DFT results

We ran ωB97M-V//ωB97X-D3(BJ) on gaseous TiCl(NH2)2 (name: diamidochlorotitanium) (remark: a ground state's spin is unsure) and found that its ΔE_relax (anion, neutral geometry → anion geometry) is -0.39 eV.
We ran ωB97M-V//ωB97X-D3(BJ) on gaseous Ir(acac) (name: (acetylacetonato)iridium) (remark: a ground state's spin is unsure) and found that its ΔE_relax (anion, neutral geometry → anion geometry) is -0.38 eV.
We ran ωB97M-V//ωB97X-D3(BJ) on gaseous InCl3(PH3) (name: trichloro(phosphine)indium) and found that its adiabatic minus vertical energy of the anion (relaxed anion is a loose complex of fragments) is -1.55 eV.
We ran ωB97M-V//ωB97X-D3(BJ) on gaseous PtO(OH) (name: hydroxooxoplatinum) and found that its ΔE_relax (anion, neutral geometry → anion geometry) is -0.48 eV.
When gaseous Zn(OiPr) (name: isopropoxozinc) is calculated with ωB97M-V//ωB97X-D3(BJ), the ΔE_relax (anion, neutral geometry → anion geometry) is -0.23 eV.
When gaseous IrF4 (name: iridium tetrafluoride) is calculated with ωB97M-V//ωB97X-D3(BJ), the ΔE_relax (anion, neutral geometry → anion geometry) is -0.28 eV.
When gaseous RhFCl (name: chlorofluororhodium) is calculated with ωB97M-V//ωB97X-D3(BJ), the ΔE_relax (anion, neutral geometry → anion geometry) is -0.17 eV.
We ran ωB97M-V//ωB97X-D3(BJ) on gaseous MnOCl (name: chlorooxomanganese) (remark: spin-contaminated) and found that its ΔE_relax (anion, neutral geometry → anion geometry) is -0.16 eV.
When gaseous FeO(OH)2 (name: dihydroxooxoiron) is calculated with ωB97M-V//ωB97X-D3(BJ), the ΔE_relax (anion, neutral geometry → anion geometry) is -0.47 eV.
When gaseous MoO2I (name: iododioxomolybdenum) is calculated with ωB97M-V//ωB97X-D3(BJ) (remark: spin-contaminated), the ΔE_relax (anion, neutral geometry → anion geometry) is -0.48 eV.
When gaseous Co(PF3)2 (name: bis(trifluorophosphine)cobalt) is calculated with ωB97M-V//ωB97X-D3(BJ) (remark: a ground state's spin is unsure; spin-contaminated), the ΔE_relax (anion, neutral geometry → anion geometry) is -0.39 eV.
When gaseous CoCl2(AsH3) (name: (arsine)dichlorocobalt) is calculated with ωB97M-V//ωB97X-D3(BJ), the ΔE_relax (anion, neutral geometry → anion geometry) is -0.14 eV.